Computed values

crystal & space group & theory & result \\
\hline
K₃Li & Fm3̄m, cubic & PBEsol & density of states within about 0.4 eV of the Fermi level 0.688 states/eV per atom; Drude plasma energy (mean over directions) 3.703 eV; resistivity times mean free path, ρλ (mean over directions) 23.54 10⁻¹⁶ Ω m²; energy of mixing from K and Li in the Im-3m structure 97.64 meV/atom \\
CdS₂Zn & R3m, rhombohedral & PBEsol & volume 21.9 Å³ per atom \\